First-principles data

Si(100)-(2×1), with one H on each dimer atom, etch step (*O)2(*SiH)SiH + H2O2(g) → (*O)2SiH(OH) + *SiH(OH) (H2O2 breaking the Si-Si dimer bond; O inserted in two of its back bonds), 1.18 nm² cell
functional: r²SCAN+rVV10
length of the new Si-O bond in the product (shorter of two): 1.63 Å
length of the new Si-O bond in the product (longer of two): 1.64 Å

the reaction cyclo[C(CHCH2)CHCHCHCH]* + O* → cyclo[C(CHCH)CHCHCHCH]* + OH* on Rh(211)
functional: r²SCAN+rVV10//rev-vdW-DF2
remark: not checked against measurements; the slab's lower magnetic state isn't used
reaction energy for separately adsorbed reactants and products: 0.02 eV

Ir(111) with a quarter monolayer of O adsorbed at fcc hollows in a (2×2) pattern, C atom (in CO; bonded to O, and to Ir of the surface) of reacted CoCp(CO)2 (split into C6H5CoO (on Ir) and CO (on Ir)), surface concentration Γ = 0.98 nm⁻²
functional: PBEsol ΔSCF on r²SCAN+rVV10 geometries
remark: not checked against measurements; other products may be lower
C 1s core-level shift relative to C bonded to O and Co in gas-phase CoCp(CO)2, after adding the work function of the adsorbate-free surface: -0.93 eV

conversion of NH<sub>3</sub>* + O* to NH<sub>2</sub>* + OH* on the Si termination of C49-TiSi<sub>2</sub>(021) (cell axes a < c < b)
functional: RPBE//rev-vdW-DF2
remark: not checked against measurements
reaction energy for separately adsorbed reactants and products: -0.61 eV

the reaction 3 Mo(CO)6(g) + 2 Si2Cl6(g) → Mo3Si(s) + 3 SiCl4(g) + 18 CO(g)
functional: RPBE//rev-vdW-DF2
remark: this method missed its lab check, putting depositions too far uphill
electronic reaction energy ΔE<sub>r</sub>: 12.17 eV
ΔG<sub>rxn</sub> (200 °C, each gas at 1 bar): 0.38 eV
ΔG<sub>rxn</sub> (300 °C, each gas at 1 bar): -1.85 eV
ΔG<sub>rxn</sub> (400 °C, each gas at 1 bar): -4.05 eV

oxygen vacancy in amorphous In–Ga–O (In:Ga = 3:1)
functional: HISS
remark: a learned potential made the glass; not checked against measurements; leaves out sites that trap nothing; some of its traps are shallow in r2SCAN, and may ionise in a larger cell
SD of the (+2/0) CTL over sites: 0.36 eV
std. dev. of ε(+2/0) across sites, each charge state taken after any hop to lower energy: 0.39 eV
σ of ε(+2/0) over sites, both charges on the same site: 0.31 eV

the reaction CH3C(N)CH2O* → CH3C(CH2)N* + O* on Cu(111)
functional: harmonic transition-state theory on rev-vdW-DF2
remark: this method missed its lab check on barriers
log10 of the rate constant of the forward reaction in s⁻¹ at 200 °C: 0.8
log10 of the rate constant of the forward reaction in s⁻¹ at 300 °C: 2.8
log10 of the rate constant of the forward reaction in s⁻¹ at 400 °C: 4.3
log10 of the reverse reaction rate per site in s⁻¹ at unit coverages and 300 °C: 7.6

Al (space group Fm-3m, no. 225), substitutional W (W<sub>Al</sub>)
functional: r²SCAN + defect scattering theory
dilute-limit defect resistivity per at.%: 7.95 μΩ cm per at.%

rutile GeO2 (space group P42/mnm), B on O's site, with the pure elements as reservoirs
functional: HSE06
remark: not checked against measurements
E<sub>form</sub> at the VBM (q = +3): -2.37 eV
E<sub>form</sub> at the VBM (q = +2): 0.51 eV
E<sub>form</sub> at the VBM (q = +1): 3.39 eV
E<sub>form</sub> at the VBM (q = -1): 10.13 eV

Al substituting for Hf paired with an O vacancy at the 180° domain wall on (010) in polar orthorhombic (Pca2₁) Hf<sub>0.5</sub>Zr<sub>0.5</sub>O<sub>2</sub>, wall: locally Pbca with tetragonal pattern reversed and polar layers in register, cation order: alternating planes along c, charge: +1, defect positions: (0, 0, 0) and (0.25, -0.25, -0.25) in nonpolar parent cell, site: O (CN 3), wall area per complex: 53 Å², wall motion: O crosses cation plane
functional: r²SCAN+rVV10
remark: not checked against measurements
total barrier to moving the same area of domain wall with no defect present: 0.743 eV

amorphous WO3 with 4.1 OH per nm² (a model of tungsten's native oxide), carrying the product of Mo(CO)6 → Mo(CO)5* + CO, reaction Mo(CO)5* + H2 → Mo(CO)4(H2)* + CO, 1.46 nm² periodic slab model
functional: r²SCAN+rVV10
remark: not checked against measurements; one patch of a glass that a learned potential made; the precursor's own reaction is doubtful; the reference surface relaxed to a lower form
ΔE<sub>rxn</sub> (separated reactants → adsorbed products): 0.76 eV
reaction energy between isolated reactants and isolated products: 1.01 eV
energy cost of desorbing the volatile by-product: 0.25 eV

bare TiN(100), C atom (bonded to H, 2 C and Ru; one of 5 alike) of intact adsorbed (benzene)(1,3-cyclohexadiene)ruthenium, coverage 0.86 per nm²
functional: PBEsol ΔSCF on r²SCAN+rVV10 geometries
remark: not checked against measurements; partly dissociated, with a bond stretched by over 18%
core-level C 1s binding-energy shift (relative to C bonded to H, 2 C and Ru in gaseous Ru(C6H6)(chd), 1.43, 1.52 and 2.16 Å from its heavy neighbours, after adding the adsorbate-free surface's work function): -1.87 eV

SiC (space group F-43m, no. 216), carbon on a silicon site at an antiphase domain boundary lying on (110), after a lateral shift from the ideal structure, charge state 0
functional: r2SCAN
nearest-neighbor distance of C on the site nearest the fault plane: 1.663 Å
distance between C and its closest neighboring atom, far from the fault: 1.682 Å
relaxation volume far from the fault: -9.6 Å³

Si at the Σ3 (112)[1-10] CTB in BCC Mo, substitutional (Mo replaced), solute loading 8.22 atoms per nm²
functional: r2SCAN
smallest distance between an silicon atom and any molybdenum atom: 2.57 Å
shortest Si–Si interatomic distance: 2.73 Å
Q<sub>Bader</sub> of solute Si: -0.40 e
expansion normal to the boundary relative to the clean boundary: -0.25 Å

HfO<sub>2</sub> (polar orthorhombic Pca2₁) doped with Ca on 3.12% of the cation sublattice and charge-balanced by vacancies on 1.56% of O sites, (111) layer under equibiaxial strain of +2%, one Hf<sub>31</sub>CaO<sub>63</sub> special quasi-random cell, domain-wall-free switching through Pbcm with oxygen displaced across the cation layers
functional: PBEsol
remark: not checked against measurements
ferroelectric switching barrier: 167.4 meV per formula unit
relative energy of the reversed state (initial state = 0, dopants not redistributed): -1.5 meV per formula unit
spontaneous polarisation along c, taken as half the switched charge: 69.6 μC/cm2

electron-attachment-induced cleavage of vapor-phase RuBr(CO)<sub>4</sub> into neutral Ru(CO)<sub>4</sub> and the atomic bromine anion
functional: PBE0-D3(BJ)//ωB97X-D3(BJ)
remark: not checked against measurements
thermodynamic threshold (T = 0 K): -0.84 eV